When Cu2MoSe4 [I-42m] is calculated with r²SCAN and r²SCAN+rVV10 (remark: signs depend on the cell's orientation), the ionic contribution to the Pockels coefficient r$_{41}$ is 0.42 pm/V and the ionic contribution to the Pockels coefficient r$_{63}$ is 0.56 pm/V.